Computed values

Co2NiRu3 (P3m1)
functional: DFT (PBEsol)
mean atomic volume: 12.1 A^3/atom

Cu2InMg (Fm-3m)
functional: PET-OMat-S (machine-learned potential)
mean atomic volume: 16.0 A^3/atom

BGa2Mn2Y2 (C2/m)
functional: r2SCAN+rVV10
mean atomic volume: 16.5 A^3/atom

Mn2O6Ti (P-31m)
functional: DFT (PBEsol)
remark: not the ground state
mean atomic volume: 9.4 A^3/atom

Pd2PtZn2O8 (C2/m)
functional: MACE-MPA-0 (machine-learned potential)
mean atomic volume: 11.9 A^3/atom

CuNiSiSr (P-6m2)
functional: PET-OMat-S (machine-learned potential)
mean atomic volume: 19.2 A^3/atom

AuCu3Eu2Ge4 (C222)
functional: SevenNet-l3i5 (machine-learned potential)
mean atomic volume: 18.9 A^3/atom

Al4CoFeIr4Ni2Zr4 (I-42m)
functional: PET-OMat-S (machine-learned potential)
mean atomic volume: 15.2 A^3/atom

Ag2V3 (I4/mmm)
functional: DFT (r2SCAN)
mean atomic volume: 14.9 A^3/atom

GaLiPtZr (F-43m)
functional: DFT (r2SCAN)
mean atomic volume: 15.7 A^3/atom

CuFe2Ti2Zr (I4mm)
functional: N12
mean atomic volume: 14.0 A^3/atom

Au2LaLiZn2 (C2/m)
functional: SevenNet-l3i5 (machine-learned potential)
mean atomic volume: 20.4 A^3/atom